DFT results

We ran r2SCAN+rVV10 on ZnSnSe₂ [Pm, no. 6] and found that its energy of formation is -0.6 eV/atom.